Computed values

When iron at the cobalt position in B20 CoSi [P213, cubic] (25% Fe) is calculated with revPBE, the net spin moment of the cell is 0.985 μB and the largest spin moment on one atom is 0.440 μB. When zinc at the lithium position in LiNiO2 [I41/amd, tetragonal] (1 in 8) is calculated with DFT-PBE, the lattice constant a is 4.048 Å, the lattice constant c is 8.344 Å, the mean distance from the doped site to its 4 nearest neighbours is 2.047 Å and the change in volume per atom is 2.200 %. We ran DFT-r2SCAN on zinc at the aluminum position in ordered Ga0.6Al0.4N [I-4m2, tetragonal] (25% Zn) and found that its net spin moment of the cell is 0.987 μB and its largest spin moment on one atom is 0.136 μB. When Cs2FN (100) [Imm2, orthorhombic] (3.7 Å film) is calculated with DFT-PBEsol, the calculated band gap is 0.0 eV. We ran r2SCAN+D3(BJ) on ordered SnS0.5Se1.5 [Pc, monoclinic] and found that its volume is 25 Å³ per atom. When a (110) film of FeRh (about 10 Å thick, with In for the outermost Fe) is calculated with DFT (LDA), the density of states within about 0.2 eV of the Fermi level is 0.756 states/eV per atom, the spin polarisation near the Fermi level is -40.28 % and the largest spin moment on one atom is 3.187 μB. When a sheet of CrNbS2Se2 [P2/m] (2 layers) is calculated with vdW-DF, the density of states within about 0.2 eV of the Fermi level is 0.378 states/eV per atom, the spin polarisation near the Fermi level is 17.65 % and the largest spin moment on one atom is 2.478 μB. When nitrogen at the oxygen position in cubic BaO3Zr (16.7% N) is calculated with rev-vdW-DF2, the net spin moment of the cell is 1 μB and the largest spin moment on one atom is 0.518 μB. We ran DFT (LDA) on CIn2S [R3m, rhombohedral] (remark: doubtful: it includes the strain energy of another functional's geometry) and found that its energy of formation is 0.3 eV per atom. When Rh2Al5 [P63/mmc] is calculated with DFT-PBE, the density of states within about 0.4 eV of the Fermi level is 0.172 states/eV per atom. We ran DFT-PBE on the (010) surface of ZrTa4C5 [Immm] (6.8 Å film) and found that its density of states within about 0.2 eV of the Fermi level is 0.345 states/eV per atom. We ran SevenNet-l3i5 (machine-learned potential) on AsKNa2O4 (100) [I-42m, tetragonal] (8.6 Å film) and found that its surface energy is 0.5 J/m². When ordered Ga1.5Al1.5N2P [Cm, monoclinic] is calculated with DFT-PBE (remark: doubtful: it includes the strain energy of another functional's geometry), the energy of formation is -0.5 eV per atom. When HfPtS4 [C2/m, monoclinic] is calculated with PBE+D3(BJ), the shear modulus (Hill average) is 20.43 GPa, the Young's modulus (Hill average) is 52.02 GPa and the Poisson's ratio (Hill average) is 0.273. We ran rev-vdW-DF2 on a 2D form of Sb2SnTe4 [R-3m, rhombohedral] (1 layer) and found that its cleavage energy is 0.4 J/m². We ran PET-OMAD-S (machine-learned potential) on a neutral selenium vacancy in tetradymite-type Sb2SeTe2 (35-atom cell, from the pure elements) (remark: doubtful: it includes the strain energy of another functional's geometry) and found that its defect formation energy is 1.7 eV.